{"compound": "MoIr", "space_group": "Pnma, no. 62", "system": "[001] axis strained uniaxially by -3%", "method": "PBEsol", "DOS within ~0.4 eV of E_F [states/eV per atom]": 0.752, "strain energy E_s [meV/atom]": 20.30, "σ (uniaxial, tension positive) [GPa]": -14.73}
{"compound": "Ag3CuBr8", "space_group": "R-3m, no. 166", "system": "at 1 GPa", "method": "LDA", "DOS within ~0.4 eV of E_F [states/eV per atom]": 0.769}
{"compound": "Cu2ZnSiTe4", "space_group": "Aem2, no. 39", "method": "PBEsol", "DOS within ~0.4 eV of E_F [states/eV per atom]": 0.198}
{"compound": "Ba3Sr3Ir3Al2Ga", "space_group": "Cm, no. 8", "system": "[010] axis strained uniaxially by +0.8%", "method": "r2SCAN", "DOS within ~0.4 eV of E_F [states/eV per atom]": 0.771, "strain energy E_s [meV/atom]": 0.326, "σ (uniaxial, tension positive) [GPa]": 0.353}
{"compound": "Ni3P-type Ta3Ge", "system": "(001) biaxial strain, ε = +3%", "method": "BEEF-vdW", "DOS within ~0.4 eV of E_F [states/eV per atom]": 0.679}
{"compound": "LaRu12B6", "space_group": "R-3m, no. 166", "method": "PBEsol", "DOS within ~0.4 eV of E_F [states/eV per atom]": 0.738, "VRH shear modulus G [GPa]": 111.9, "VRH Young's modulus [GPa]": 294.8, "elastic stiffness coefficient c11 [GPa]": 420.3, "elastic stiffness coefficient c12 [GPa]": 202.7, "elastic stiffness coefficient c13 [GPa]": 190.1}
{"compound": "ZrTi3Co2Ni2Ge4", "space_group": "Pm", "method": "SOGGA11", "DOS within ~0.4 eV of E_F [states/eV per atom]": 0.755}
{"compound": "AuRuNiSi3", "space_group": "Pm, no. 6", "method": "rev-vdW-DF2", "DOS within ~0.4 eV of E_F [states/eV per atom]": 0.330}